Computed values

Nb₂CrMo₃ (R3̄m) by rSCAN (remark: doubtful: it includes the strain energy of another functional's geometry) → formation energy 0.13 eV per atom
Nb₂PdSi₂ (P4/mbm), (100) surface, film 9.6 angstroms in thickness by vdW-DF2 → work function 4.13 eV
SrCaIrPtSn₄ (Amm2) by r2SCAN meta-GGA → formation energy -0.69 eV per atom
CdBe2HgTe4 (I-42m) by PET-MAD-S 1.6 (machine-learned potential) → shear modulus (Hill average) 23.82 GPa, Young's modulus (Hill average) 61.27 GPa, elastic constant C11 66.94 GPa, elastic constant C12 36.12 GPa, elastic constant C13 37.68 GPa, elastic constant C33 73.75 GPa
Mg2ZnSb2 (P3m1), neutral Mg-on-Zn antisite, 45-atom cell, from the pure elements by GGA-PBEsol → formation energy -0.70 eV
BaAuSn (Imm2), (100) surface, film 7.4 angstroms in thickness by r2SCAN meta-GGA → work function 3.02 eV
MgZn₂SSe₂ (I4̄m2), (100) surface, film 4.0 angstroms in thickness by HSE06 hybrid DFT → surface energy 0.33 J/m²
Zn₆Se₅Te (P31m), (101̄0) surface, film 18.1 angstroms in thickness by HSE06 hybrid DFT → mean distance to the nearest neighbour 2.454 Å, distance between the film's outermost nuclei 16.66 Å, shortest distance between two atoms 2.371 Å